Calculated properties

According to r²SCAN+rVV10, Al₄Cu₃Ni (space group R3, #146) has a density of states within about 0.2 eV of the Fermi level of 0.225 states/eV per atom.
At the GFN1-xTB (tight binding) level, MoS₄W (space group R3m, #160) (+3% uniaxial strain along [11-20]) (remark: doubtful: it relaxed to a cell whose proportions differ from the given one's by over 8%) shows a hole mass (harmonic mean over directions) of 0.623 m_e, an energy relative to the unstrained cell of 7.344 meV/atom and a uniaxial stress, positive in tension of 4.446 GPa.
According to PBE+D3(BJ), CaCO3 (space group Pnma) (+2% biaxial strain in the (010) plane, other dimensions held) (remark: doubtful) has a hole mass (harmonic mean over directions) of 3.030 m_e.
At the optB88-vdW level, Al5InP6 (space group P31m) shows a hole mass (harmonic mean over directions) of 0.404 m_e.
At the r2SCAN level, GePt (space group P-3m1, #164) shows a density of 10.98 g/cm³, a mean distance to the nearest neighbour of 2.404 Å, a lattice constant a of 3.486 Å, a lattice constant c of 15.39 Å and a mean distance from the Pt site to its 4 nearest neighbours of 2.445 Å.
According to r2SCAN, In2GaAlSb4 (space group Cm) has a computed smallest direct gap of 0.361 eV.
At the r2SCAN level, NbO₈Sc₂Ta (space group P2, #3) (-2.25% uniaxial strain along [001], other dimensions held) (remark: doubtful) shows an energy relative to the unstrained cell of 6.317 meV/atom.
At the SevenNet-l3i5 (machine-learned potential) level, Cu2InScO4 (space group P-3m1) shows a formation energy of -1.76 eV per atom.
At the PBEsol level, SiGe (space group P3m1) (+1.6% biaxial strain in the (0001) plane, other dimensions held) shows an energy relative to the unstrained cell of 6.871 meV/atom and a mean in-plane stress, positive in tension of 3.131 GPa.
According to HSE06, GeSiS2Se2 (space group C2) (C2 order with 67% unlike pairs) has a computed band gap of 2.54 eV.
According to BLYP, N₂TaW (space group Cm, #8) (+1.6% biaxial strain in the (001) plane) has a computed band gap of 0.00 eV.
At the PBE level, ZnGeN2 (space group P3m1) (+2.4% biaxial strain in the (10-10) plane) shows a lattice constant c of 5.488 Å, a density of 5.569 g/cm³, a mean distance to the nearest neighbour of 1.901 Å, a shortest distance from Zn to its first shell of neighbours of 2.001 Å, a longest distance from Zn to its first shell of neighbours of 2.190 Å and a strain normal to the (10-10) plane of -1.537 %.
At the PBEsol level, Zn5Ga3 (space group R-3m) shows a formation energy of 0.03 eV per atom.
At the PBEsol level, O₆Pb₂RuTi (space group I4/m, #87) (+1.6% uniaxial strain along [001]) shows a computed band gap of 0.00 eV.
At the vdW-DF-cx level, theta-CuGa2 (space group P4/mmm) (-2.25% biaxial strain in the (001) plane) (remark: doubtful) shows an energy relative to the unstrained cell of 8.544 meV/atom.
At the PBE level, TmCo3As3 (space group Pnma) shows a formation energy of -0.47 eV per atom.